First-principles data

Formula  Case  Functional  Remark  RA_↑ [fΩ m²]  Spin-resolved specific resistance (spin down) [fΩ m²]
Ru at the Σ13 (320)[001] symmetric tilt grain boundary in fcc Cu  substituting for Cu, 1.45 solute atoms per nm²  LDA + Landauer transport  the same calculation in r2SCAN missed its lab check on pure metals' clean boundaries; what a magnetic solute adds depends strongly on the functional; the functionals differ on the solute's moment; may not be converged; its magnetic state is unsure  0.587  0.587
Mn substituting for Co at the Σ9 (221)[1-10] symmetric tilt grain boundary in fluorite CoSi2  0.79 solute atoms per nm²  LDA + Landauer transport  the same calculation in r2SCAN missed its lab check on pure metals' clean boundaries; a lower, rearranged form isn't counted; what a magnetic solute adds depends strongly on the functional; the functionals differ on the solute's moment; may not be converged; its magnetic state is unsure  3.35  3.35